Computed values

Calculations on orthorhombic Ag3Ba2KTe6 (Pmmn) with r²SCAN+rVV10, from the optical spectrum yield a ħω_p (Drude) of 3.96 eV.

Calculations on hexagonal SnFe with r2SCAN meta-GGA yield a magnetization M of 1.20 μB/atom.

With Boltzmann equation in r²SCAN, we obtain for trigonal LiSi6C6 (P3m1) (temperature: 300) an average κL at 300 K (BTE, r2SCAN) of 82.57 W m⁻¹ K⁻¹, a mean fractional phonon linewidth ⟨Γ/ω⟩ at T = 300 K from r²SCAN of 0.3 % and a fraction of the phonon thermal conductivity carried by interband tunneling at 300 K (r2SCAN BTE) of 0.41 %.

With r²SCAN+rVV10, we obtain for orthorhombic InCs3SbAs (141) (Ima2) (remark: perhaps lowered by a distortion) a surface energy of 0.27 J/m².

Calculations on orthorhombic CaNaI3 (Fddd) with r2SCAN meta-GGA yield a magnetization M of 0.00 μB/atom.

With r2SCAN meta-GGA, we obtain for orthorhombic TaYB4 (110) (Pbam) a work function Φ of 3.85 eV.

With r2SCAN meta-GGA, we obtain for Ti3W2ReSi12 (C222) a magnetization M of 0.00 μB/atom.

Calculations on cubic ScAgS2 (Fd-3m) with r²SCAN+rVV10 yield a B0 of 85 GPa.